| Formula | Functional | Remark | Result |
|---|---|---|---|
| single copper adatom on copper (100) with germanium on a quarter of the top-layer lattice sites | DFT (PBEsol) | not checked against measurements; the added element's arrangement is assumed | E_d (hopping, easiest direction) 0.626 eV; surface exchange barrier 0.360 eV |
| Ru adatom on W(100) | DFT (PBEsol) | the same calculation in r2SCAN+rVV10 missed its lab check on barriers | E_d (hopping, easiest direction) 1.578 eV; E_a for hopping along the second-fastest diffusion direction 1.718 eV; surface exchange barrier 1.668 eV |
| a single Co adatom on Ru(0001) under 3% of biaxial tension | RPBE | not checked against measurements | E_d (hopping, easiest direction) 0.295 eV |
| one ruthenium adatom on a 1×1 commensurate tungsten overlayer two atomic layers thick on Ta(110) | DFT (PBEsol) | not checked against measurements; the added element's arrangement is assumed | E_d (hopping, easiest direction) 0.839 eV |
| isolated Mg adatom on the clean, Ti-terminated TiN(111) surface | r²SCAN+rVV10 | this method missed its lab check on barriers; the program warned about an electronic state; the slab's magnetism may be an artefact | E_d (hopping, easiest direction) 0.035 eV |
| single Cu adatom on Mo(110) with Ru in a quarter of its top layer | DFT (PBEsol) | not checked against measurements; the added element's arrangement is assumed | E_d (hopping, easiest direction) 0.392 eV |
| single Mo adatom on Co(0001) with Zr in a quarter of its top layer | RPBE | not checked against measurements; a lower route may have been missed; functionals disagree on its spin; the added element's arrangement is assumed | E_d (hopping, easiest direction) 1.060 eV |
| a single H adatom on Ir(111) | DFT (PBEsol) | the same calculation in r2SCAN+rVV10 missed its lab check on barriers | E_d (hopping, easiest direction) 0.069 eV |
| Cu adatom on Pd(100) | DFT (PBEsol) | the same calculation in r2SCAN+rVV10 missed its lab check on barriers | E_d (hopping, easiest direction) 0.770 eV; surface exchange barrier 0.923 eV |
| H adatom on Rh(111) | RPBE | the same calculation in r2SCAN+rVV10 missed its lab check on barriers | E_d (hopping, easiest direction) 0.103 eV |